Calculated properties

Formula; Symmetry; System; Method; Calculated band gap [eV]; lab value
ilmenite-type sodium niobate; -; -2% (0001) biaxial strain; vdW-DF2; 3.97; unstrained NaNbO3 (orthorhombic perovskite, Pbcm): band gap = 3.45 eV
CaMn2P2; P-3m1; +1.5% uniaxial strain along [0001]; r²SCAN+SOC; 0.00; -
Bi2O2Se (bismuth oxyselenide); I4/mmm; -; r²SCAN+D3(BJ); 0.89; -
H2Mg2O3; P-3m1; -; r²SCAN; 4.90; -
InCu5Te; P4/mmm; at the lattice parameters of Ni5InTe; WC; 0.00; -
AlLiCs2Cl6; Fm-3m; -; r²SCAN; 4.77; -
WScN3; P2_1/m; -; LDA; 1.13; -
AlSnMg6; P4/mmm; -; M06-SX; 0.00; -
YLiSTe; R-3m; -; PBE0-1/3; 4.03; -
SnPtS3Se; Cm; +3% uniaxial strain along [001]; MS-PBEl; 0.71; -
In3GaP3Sb; R3m; -; HSE06; 0.72; -
AuPtTi6; Pm-3; -; rSCAN; 0.00; -